DFT results

orthorhombic intermetallic TiTa2Mo (010) in Immm (film thickness 9.2 Å) was studied in PBEsol, where its density of states within about 0.2 eV of the Fermi level equals 1.113 states/eV per atom.